First-principles data

Within transition-state theory on HSE06-D3(BJ)//r²SCAN+rVV10, the reaction [C2H3O2]* + Hf(OtBu)4 → OtBu* + [C2H3O2]Hf(OtBu)3 (Hf(OtBu)4 = tetrakis(tert-butoxo)hafnium) at a full inhibitor layer of acetic acid (bound by AcOH + OH* → C2H3O2* + H2O; 3.4 per nm²), less one molecule per cell, on a-SiO2 with an OH site density of 4.1 sites/nm² (1.45 nm² supercell, gas pressure 10 Pa) (remark: not checked against measurements; one patch of a glass that a learned potential made; the slab has a lower form; with estimated vibrations) is found to have a log10 of the net rate per site in s⁻¹, ignoring competing reactions (150 °C) of -8.2, a log10 of the net rate per site in s⁻¹, ignoring competing reactions (250 °C) of -7.9 and a log10 of the net rate per site in s⁻¹, ignoring competing reactions (350 °C) of -7.6.

Within transition-state theory on optB88-vdW//r²SCAN+rVV10, the reaction Si(OH)(OtBu)3 → C12H27O4Si* + H* (by O-H scission, opening one of the surface's Si-N bonds; Si(OH)(OtBu)3 = tris(tert-butoxy)(hydroxy)silane) on amorphous Si3N4 surface with 4.3 NH2 nm⁻² and 4.3 NH nm⁻² (1.16 nm² supercell, gas pressure 10 Pa) (remark: r2SCAN+rVV10 missed its lab check on sticking probabilities; a lower path may exist; crowded by its periodic images; its edge-sharing tetrahedra may be unusually reactive; one patch of a glass that a learned potential made; the product can fall back, so it assumes a further step that takes 1 s; the slab has a lower form) is found to have a log10 of the net rate per site in s⁻¹, ignoring competing reactions (150 °C) of 3.0, a log10 of the net rate per site in s⁻¹, ignoring competing reactions (250 °C) of 2.8, a log10 of the net rate per site in s⁻¹, ignoring competing reactions (350 °C) of 0.0 and a log10 of the net rate per site in s⁻¹, ignoring competing reactions (450 °C) of -2.2.